At the r2SCAN level, a neutral Al vacancy defect (site 2 of 2) in Al4Co5Mn (space group P4/mmm) (pure-element reservoirs, 40-atom supercell) shows a formation energy of 4.10 eV.
According to SevenNet-0 (machine-learned potential), a neutral Zn vacancy defect in InZnNiTi (space group F-43m) (pure-element reservoirs, 32-atom supercell) has a formation energy of -0.26 eV.
At the optB88-vdW level, a neutral Ti-on-Al antisite (next to 8 Al, 2 Ti and 2 W) in Al12WNb2Ti (space group Cmm2) (pure-element reservoirs, 48-atom supercell) (remark: doubtful: it includes the strain energy of another functional's geometry) shows a formation energy of 0.73 eV.
According to AM05, a neutral Zn interstitial in Ca3Au4Zn2In2 (space group P-3m1) (33-atom cell, from the pure elements) (remark: doubtful: it includes the strain energy of another functional's geometry) has a formation energy of -0.21 eV.
According to HSE06, a neutral Ge vacancy defect in SnGeSi2O8 (space group P2/m) (pure-element reservoirs, 48-atom supercell) (remark: doubtful: it includes the strain energy of another functional's geometry) has a formation energy of 13.34 eV.
According to r2SCAN, a neutral C interstitial in MnPd6Al (space group P4/mmm) (32-atom cell, from the pure elements) has a formation energy of 1.22 eV.
According to r²SCAN+rVV10, a neutral Se vacancy defect in CrCsSe2 (space group R-3m) (pure-element reservoirs, 52-atom supercell) (remark: doubtful: it includes the strain energy of another functional's geometry) has a formation energy of 3.12 eV.
According to AM05, a neutral Nb vacancy defect in Heusler SnNi2Nb (pure-element reservoirs, 32-atom supercell) (remark: doubtful: it includes the strain energy of another functional's geometry) has a formation energy of 0.53 eV.
At the BEEF-vdW level, a neutral Co vacancy defect (site 5 of 6) in Cu2Co3 (space group Cm) (Cu-rich environment, 30 atoms per supercell) (remark: doubtful: it includes the strain energy of another functional's geometry) shows a formation energy of 1.27 eV.
At the OFR2 level, a neutral Si-on-Ti antisite in PdTi2Si2 (space group P4/mbm) (pure-element reservoirs, 30-atom supercell) (remark: doubtful: it includes the strain energy of another functional's geometry) shows a formation energy of 3.14 eV.
According to PBEsol, a neutral S vacancy in RbNaZnS2 (space group C2/c) (30-atom cell, from the pure elements) has a formation energy of 3.52 eV.
At the PBEsol level, the neutral In self-interstitial in GaInP2 (space group Cm) (pure-element reservoirs, 32-atom supercell) shows a formation energy of 3.53 eV.
At the LDA level, a neutral Hg vacancy defect (next to 1 Se and 3 Te) in Zn5Hg2Se2Te5 (space group P1) (pure-element reservoirs, 28-atom supercell) (remark: doubtful: it includes the strain energy of another functional's geometry) shows a formation energy of 1.74 eV.
At the PET-OMat-S (machine-learned potential) level, a neutral Al vacancy (site 3 of 4) in In3GaAl4N8 (space group Cm) (32-atom cell, from the pure elements) shows a formation energy of 8.28 eV.
According to MACE-MPA-0+D3(BJ) (machine-learned potential), a neutral Y-on-Sc antisite in InAlScYN4 (space group P2/m) (pure-element reservoirs, 32-atom supercell) has a formation energy of 0.95 eV.
At the r2SCAN level, the neutral N interstitial in In4Ir4Ba3 (space group I-42m) (pure-element reservoirs, 33-atom supercell) shows a formation energy of 0.37 eV.
According to PBEsol, a neutral Si-on-Ge antisite in Ni5GeSi (space group P4/mmm) (pure-element reservoirs, 28-atom supercell) has a formation energy of -0.69 eV.
According to HSE06, a neutral Ga-on-Sc antisite in GaScMg (space group P63/mmc) (pure-element reservoirs, 36-atom supercell) (remark: doubtful: it includes the strain energy of another functional's geometry) has a formation energy of 1.84 eV.
According to AM05, a neutral Zn-on-Ag antisite in ZnAg2Y3Mg3 (space group P31m) (pure-element reservoirs, 27-atom supercell) (remark: doubtful: it includes the strain energy of another functional's geometry) has a formation energy of 0.02 eV.
At the PBEsol level, a neutral N vacancy defect (3-fold site) in AlB4N5 (space group I-4) (pure-element reservoirs, 30-atom supercell) shows a formation energy of 5.68 eV.
According to HSE06, a neutral Se-on-Te antisite (site 1 of 2) in Pb6SSe3Te2 (space group P4mm) (pure-element reservoirs, 24-atom supercell) has a formation energy of -0.34 eV.
According to LDA, a neutral Zn-on-Al antisite (site 2 of 2) in Al4ZnO7 (space group C2/c) (pure-element reservoirs, 48-atom supercell) (remark: doubtful: it includes the strain energy of another functional's geometry) has a formation energy of 6.51 eV.
At the r2SCAN level, a neutral Rh-on-Fe antisite in RhFeSrAs2 (space group I-4m2) (pure-element reservoirs, 25-atom supercell) shows a formation energy of -1.46 eV.
At the HSE06 level, a neutral S vacancy (next to 3 Mo) in a sheet of Ta2WMo2S10 (30-atom cell, from the pure elements) (remark: doubtful: it includes the strain energy of another functional's geometry) shows a formation energy of 2.96 eV.